formula, space group, system, functional, remark, result
HfZr2N3, I4/mmm, +1.6% uniaxial strain along [001], GGA-PBEsol, -, average lateral strain -0.248 %
NaLiClBr, R3m, -0.75% uniaxial strain along [0001], MS2, doubtful, hole effective mass (harmonic mean over directions) 1.109 m0